First-principles data

When the etch step (*Ge)2(*GeI)GeI + H(g) → Ge-H-Ge, with the radical bridging the two atoms whose bond has parted (H• breaking the Ge-Ge back bond) on Ge(100)(2×1)-I, one I atop each dimer atom (1.28 nm² cell) is calculated with r2SCAN+rVV10 (remark: a structure isn't fully relaxed; its electronic state is in doubt), the length of the new Ge-H bond in the product is 1.73 Å.